First-principles data

| crystal | space group | system | theory | result |
|---|---|---|---|---|
| Mg14Ga2O17 | Fmm2 | - | r²SCAN+U | net magnetic moment μ 0.00 Bohr magnetons per atom |
| orthorhombic scandium(III) selenide | Fddd | (010) surface plane | r2SCAN | ionization potential 5.61 eV |
| orthorhombic Y$_{4}$Pt$_{3}$Ga | Pmm2 | - | r2SCAN | density 9.33 g/cm³; energy relative to competing phases 17 meV atom⁻¹; atomisation energy per atom 5.73 eV atom⁻¹; total DOS at the Fermi energy 0.66 per eV per atom |
| rhombohedral magnesium hafnate | R$\bar{3}$ | element: O | r2SCAN | formation energy of a surface O vacancy 6.57 eV |
| trigonal Ca$_{3}$Al$_{3}$NbSi$_{2}$O$_{14}$ | P321 | - | r2SCAN | bulk elastic modulus 113 GPa |
| monoclinic Cs$_{2}$Zn$_{3}$SnP$_{4}$ | Cm | - | r²SCAN+rVV10, averaged at 300 K | average effective mass of holes 0.46 m_e |
| rhombohedral Zr$_{2}$PSe$_{2}$ | R$\bar{3}$m | (0001) surface plane | r²SCAN+D4 | workfunction 5.43 eV |
| orthorhombic RbBaPS$_{4}$ | Pnma | - | r2SCAN | net magnetic moment μ 0.00 Bohr magnetons per atom |
| orthorhombic Zn$_{2}$SnGeN$_{4}$ | Pmn2$_{1}$ | (210) surface plane | r2SCAN | semilocal IP 5.60 eV; electron affinity E$_{ea}$ calculated with a semilocal XC functional 4.59 eV |
| Li4NCl | R-3m | - | r2SCAN | formation enthalpy -1.01 eV atom⁻¹ |
| rhombohedral magnesium hexafluorogermanate | R$\bar{3}$ | - | r2SCAN | net magnetic moment μ 0.00 Bohr magnetons per atom |
| Ba2As2Se5 | P21 | - | r2SCAN | formation enthalpy -1.21 eV atom⁻¹ |
| BaSr7Al12O24Se2 | R3m | (21-31) surface | r2SCAN | surface formation energy 1.33 J/m² |
| orthorhombic ordered GeTe$_{0.25}$Se$_{0.75}$ | Pmn2$_{1}$ | - | HSEsol | theoretical energy gap 0.74 eV |
| orthorhombic ZnV$_{3}$O$_{8}$ | Iba2 | - | HSE06 | theoretical E$_{g}$ (direct) 2.90 eV |
| cubic VRu$_{2}$Be | Fm$\bar{3}$m | - | r2SCAN | formation enthalpy -0.41 eV atom⁻¹ |